Simulation summary

Calculations on In3AlGaP2As3 [Pm] with PBE0 (remark: doubtful: it includes the strain energy of another functional's geometry) yield a mixing energy relative to In$_{3}$Ga$_{2}$P$_{2}$As$_{3}$ and In$_{3}$Al$_{2}$P$_{2}$As$_{3}$ in the R3m structure of 0.333 meV per atom. Calculations on In$_{6}$AlGa$_{3}$P$_{4}$As$_{6}$ [Pm] with PBEsol yield a mixing energy relative to In$_{3}$Ga$_{2}$P$_{2}$As$_{3}$ and In$_{3}$Al$_{2}$P$_{2}$As$_{3}$ in the R3m structure of -1.791 meV per atom. With PBE0, we obtain for In$_{6}$Al$_{3}$GaP$_{4}$As$_{6}$ [Pm] (remark: doubtful: it includes the strain energy of another functional's geometry) a mixing energy relative to In$_{3}$Ga$_{2}$P$_{2}$As$_{3}$ and In$_{3}$Al$_{2}$P$_{2}$As$_{3}$ in the R3m structure of -1.953 meV per atom.